First-principles data

Formula & Symmetry & System & Functional & Remark & Result \\
\hline
hexagonal Sm₇Rh₃ & P6₃mc & - & DFT-r2SCAN & - & spin polarization P at EF (%, excl. 4f moments) 11 \\
half-Heusler LiCdAs & - & - & DFT-r2SCAN & - & largest squared electromechanical coupling factor for thickness-shear vibration 0.0 %; maximum effective transverse piezoelectric stress constant of a clamped thin film 0.01 C/m²; highest piezoelectric harvester figure of merit 0 GPa \\
tetragonal K₂NaNiF₆ & I4/mmm & - & r2SCAN+U shifted to the HSE06 gap & - & Δn (long-wavelength limit) 0.079; birefringence at 589 nm 0.086 \\
Cs6Rb2Au2O & C2/m & - & DFT-r2SCAN & - & Au quadrupolar coupling constant CQ (absolute value) 73.3 MHz; highest zero-field quadrupole resonance frequency of the Au nuclei 36.7 MHz \\
orthorhombic calcium zirconate & Pnma & Ca_{Zr}, optimal growth conditions for forming the defect & r2SCAN with HSE06 band edges & further charges may be stable & formation energy in the +2 charge state with the Fermi level at the valence band maximum 1.89 eV \\
monoclinic Ca₃PtCu₃ & C2/m & - & DFT-r2SCAN & - & zz component of the Pt electric-field-gradient tensor in its principal axis system 9.50 ×10²¹ V/m²; ηQ(Pt) 0.84 \\
tetragonal NbRuPt₂ & P4/mmm & - & DFT-r2SCAN & - & zz component of the Ru electric-field-gradient tensor in its principal axis system -2.57 ×10²¹ V/m² \\
monoclinic HfCu₂Au₈ & C2/m & - & DFT-r2SCAN & - & zz component of the Hf electric-field-gradient tensor in its principal axis system -4.71 ×10²¹ V/m²; ηQ(Hf) 0.36; Hf quadrupolar coupling constant CQ (absolute value) 383 MHz; highest zero-field quadrupole resonance frequency of the Hf nuclei 81.1 MHz \\
orthorhombic La₅Ir₂Au₂ & Cmce & 197Au Mössbauer spectrum & DFT-r2SCAN & - & quadrupole splitting ΔEQ of Au 0.65 mm/s; zz component of the Au electric-field-gradient tensor in its principal axis system 5.72 ×10²¹ V/m²; ηQ(Au) 0.66 \\
cubic BaTaF₇ & Pa3̄ & Y_{Ba}, 4b site (0.5, 0.5, 0.5), under growth conditions most favorable to the defect & r2SCAN with HSE06 band edges & further charges may be stable & defect formation energy with EF halfway between the VBM and CBM -1.14 eV \\
Sc4C3 & I-43d & Co on Sc's site & DFT-HSE06 & - & (0/-1) level relative to the valence band maximum 0.01 eV; (0/-1) level's depth below the conduction band minimum 1.00 eV; (-1/-2) level relative to the valence band maximum 0.54 eV; (-1/-2) level's depth below the conduction band minimum 0.47 eV \\
IrO(PO4) & C2/c & - & DFT-r2SCAN & - & zz component of the Ir electric-field-gradient tensor in its principal axis system 16.7 ×10²¹ V/m²; ηQ(Ir) 0.66; Ir quadrupolar coupling constant CQ (absolute value) 330 MHz; highest zero-field quadrupole resonance frequency of the Ir nuclei 177 MHz; ηQ(P) 0.10 \\